DFT results

DFT-r2SCAN gives In13Cd2Ag3Ni6 (P-3m1, no. 164) a K_0 of 87 GPa.